Simulation summary

When the aqueous [Au(C<sub>2</sub>H<sub>7</sub>NO)<sub>2</sub>(H<sub>2</sub>O)]³⁺ ion (square planar, singlet, ligand bound by 1 alcohol OH and 2 amine N, protonated at alcohol O and coordinated alcohol O; ligand, in any protonation state: ethanolamine) is calculated with B3LYP-D4/C-PCM with 12 explicit outer waters, the mean bond length from Au to the ligand's amine N is 2.032 Å, the mean bond length from Au to the ligand's alcohol OH is 2.061 Å, the mean bond length from Au to water is 2.050 Å, the number of hydrogen bonds donated to the outer waters is 7 and the number of hydrogen bonds accepted from the outer waters is 0.00.